Simulation summary

Crystal; Space group; System; Theory; Remark; net magnetization [Bohr magnetons per atom]; measured
intermetallic Co₂IrAg; Pmm2, orthorhombic; -; optB88-vdW; -; 0.98; -
calcium manganese antimonide CaMnSb₂; I4/mmm, tetragonal; pressure: 8 GPa; PBEsol0; -; 0.00; -
Fe₂CoBO₅; P1̄, triclinic; -; PBE+U; -; 0.67; -
Li₃Ni₃TeO₈; R3̄m, rhombohedral; -; r²SCAN; -; 0.33; -
lithium rhodium fluoride LiRhF₆; R3̄, rhombohedral; -; r²SCAN; -; 0.25; -
iron nickel boride FeNiB; Ima2, orthorhombic; biaxially strained by +3.6% in the (001) plane; LDA (VWN); -; 0.67; -
intermetallic MnNi₂Cu; Cmmm, orthorhombic; -; LDA; "not the ground state; doubtful"; 0.71; -
CrN; I4/mmm; -2.4% uniaxial strain along [110]; PW91; -; 0.00; -
FeAu2Ni; P4/mmm; -; vdW-DF-C09; not the ground state; 0.93; -
manganese zinc telluride Mn₂ZnTe₃; P3̄m1, trigonal; -; PBE; -; 1.38; -
intermetallic W₂IrCo₅; Amm2, orthorhombic; -; PBE; -; 0.19; -
gadolinium oxide; P6/mmm, hexagonal; -; r2SCAN+rVV10; -; 2.80; -
hexagonal Mn5Si3; P63/mcm; -; MS2; -; 1.65; -
Cs4BiVCl12; P-3m1; -; r²SCAN; -; 0.02; -
LiV₂O₄ spinel; -; starting from the Fd-3m phase; PBEsol; -; 0.39; -
MnFePtNi; Pmmm; -2.4% biaxial strain in the (001) plane; LDA; -; 0.00; -
intermetallic MnFeCo₃Pd₃; Pmmm, orthorhombic; fixed MnFeCo₃Ni₃ cell; PBE; -; 0.97; -
intermetallic CoPd; Pm3̄m, cubic; -; r²SCAN; -; 1.19; CoPd (Fm-3m): saturation moment per atom 1.16 μB (extrapolated to 0 K and infinite field, magnetic induction)
Hf2WTiO8; Pm; -2.4% biaxial strain in the (001) plane, other dimensions held; revPBE; -; 0.04; -
Sr₂FeO₃Cl; P4/nmm, tetragonal; -1.5% [110] uniaxial strain; PBEsol; -; 0.61; -
VRu5Co4; P4/mmm; -; revPBE; -; 0.73; -
manganese tin selenide MnSnSe₃; R3, rhombohedral; (0001)-layered antiferromagnetic order; PBEsol; -; 0.21; -
intermetallic Co₃Cu₄Pt; P3m1, trigonal; -; WC; -; 0.61; -
iron cobalt nickel boride Fe₂CoNiB₂; Fmm2, orthorhombic; -; LDA; doubtful; 0.47; -
intermetallic MnFeBi; P6̄2m, hexagonal; -; LDA; -; 1.85; -
cobalt chromite; F4̄3m, cubic; biaxially strained by -1.5% in the (111) plane; r²SCAN; -; 0.86; unstrained CoCr2O4 (phase not stated): saturation moment per atom 0.0257 μB (4.2 K, measured at 10 kOe)
intermetallic Ti₈V₂CuSn₆; P3̄1m, trigonal; -; PBE; -; 0.15; -
magnesium vanadium fluoride Mg₂VF₈; I4̄2m, tetragonal; -; PBE+U; -; 0.09; -
triiron silicide; Pm3̄m, cubic; -; LDA; -; 1.15; Fe3Si (D0_3, Fm-3m): saturation moment per atom 1.15 μB (polycrystal, 300 K, MPMS magnetometry)
corundum vanadium sesquioxide; -; [0001], [11̄00] shear strain component = +4.5%; PBEsol; -; 0.43; -
intermetallic Fe₂Co₃Ni₃; P4̄m2, tetragonal; -; PBEsol; -; 1.51; -
VSeO4; P21/c; spins alternating (010) planes; AM05+U; -; 0.00; -